Computed values

[HSE06 on r²SCAN geometries] InGaZnO₄ (amorphous, low density, 4.75 g/cm³), O atom (bonded to 3 In and 1 Ga; 2.96 Å from the defect) at an O vacancy (charge 0; the missing O was bonded to 3 In; nearest metals In at 1.8 Å, In at 1.9 Å, In at 2.3 Å, Ga at 3.2 Å and Zn at 3.6 Å) (remark: such values missed their lab check; a learned potential made the glass): quadrupole coupling C_Q of ¹⁷O = 1.05 MHz